DFT results

Task: estimate the transition-state theory on optB88-vdW//r2SCAN+rVV10 result for the reaction MoCl5 → MoCl4* + Cl* at a full inhibitor layer of acetic acid (bound by AcOH → C2H3O2* + ½ H2; 7.2 per nm²) on bare Pt(111) (1.67 nm² cell, gas at 10 Pa) (remark: not checked against measurements; a surface atom is drawn up, over an unknown barrier; an inhibitor lifts off the surface, over an unknown barrier; an unconfirmed saddle; each molecule is taken to wait as the bound ion; includes a rearrangement of the surface; the adsorbed precursor is ionized, so this holds only at about one per cell; the inhibitors move aside, over an unknown barrier; the product can fall back, so it assumes a further step that takes 1 s; with estimated vibrations).
Answer: log10 of the net turnover frequency in s⁻¹ at 250 °C, neglecting competing reactions -12.6, log10 of the net turnover frequency in s⁻¹ at 400 °C, neglecting competing reactions -12.8 and log10 of the net turnover frequency in s⁻¹ at 550 °C, neglecting competing reactions -12.9

Task: estimate the rev-vdW-DF2 result for the reaction Ru(CH3C(CH2)CC(CH2)CH3)(EtCp)* → Ru(EtCp)* + CH3C(CH2)CC(CH2)CH3* on Ru(10-11) (remark: this method missed its lab check).
Answer: activation energy from the adsorbed reactant 0.28 eV

Task: estimate the DFT (PBEsol) result for niobium replacing tungsten at the pure edge (1/2)⟨111⟩ dislocation in tungsten (Im-3m) (slip vector 1/2⟨111⟩ on (110), line sense along ⟨112⟩, one defect per 7.7 Å of dislocation length).
Answer: distance between Nb and its closest neighboring atom at the core 2.72 Å, Löwdin charge on Nb at the dislocation core 0.13 e, distance of the lowest-energy site from the dislocation core centre 1.7 Å and percentage excess in Voronoi volume at its preferred site in the pristine core 16.7 %

Task: estimate the DFT (r2SCAN) result for H at the coincidence interface of Ir(111) with Ti(0001) (one solute atom per 1.02 nm², matched at 16:13 surface cells, rotated by 13.9°, Ti strained by 2.7% and 2.7%) (remark: this method missed its lab check; an idealized interface, with no sites tried inside the Ti; the interface's composition is only metastable; a lower structure may exist; the conductor would break within itself first).
Answer: solute-induced change in the work of separation per solute atom in the Rice-Wang model, solute on the Ti side after fracture (negative = embrittling) -0.32 eV and change in work of separation per unit area (solute on the Ti fracture surface) -0.05 J m-2

Q: What does DFT (r2SCAN) give for W on Hf's site next to interstitial H in HfZrO4 (Pc) (an ordered alloy, in its lowest form at each charge) (remark: the supercell may bias an open shell's anisotropy; not checked against measurements)?
A: The strain derivative of the defect formation energy, dE_f/dε, for biaxial tension in the (001) plane, q = +1, EF at the VBM is 17 meV/% and the strain derivative of the defect formation energy under uniaxial tension along [100], charge state +1, Fermi level at the VBM is -11 meV/%.

Q: What does r2SCAN-D4//ωB97X-D3(BJ) give for the gas-phase dissociative electron attachment e⁻ + SiPhF3 → SiF3⁻ + Ph (remark: not checked against measurements)?
A: The thermodynamic threshold energy at 0 K is 2.20 eV.

Q: What does HSE06 ΔSCF on r2SCAN+rVV10 geometries give for a C atom (bonded to 3 H and B; C-B 1.62 Å; one of 2 alike) of intact adsorbed BMe3 on OH-terminated amorphous Al2O3 (7.2 OH nm⁻²) (coverage = 0.90/nm2) (remark: not checked against measurements; one small patch, and a learned potential made the glass; the surface is metastable, as it has a lower form)?
A: The core-level C 1s binding-energy shift (relative to C bonded to 3 H and B in gaseous BMe3) is -1.65 eV.

Task: estimate the HSE06 on r2SCAN geometries result for an In atom (bonded to 5 O; 2.48 Å from the defect) at interstitial H (charge -1; as H on metal; nearest metals In at 1.8 Å, In at 2.5 Å, In at 2.9 Å, Zn at 3.3 Å and Zn at 3.5 Å) in amorphous In-Ga-Zn-O (In:Ga:Zn = 4:1:1) (remark: such values missed their lab check, which had only other elements; a learned potential made the glass; usually not the lowest form at this charge; includes a lasting rearrangement of the glass).
Answer: ¹¹⁵In nuclear quadrupole coupling constant (C_Q) 357 MHz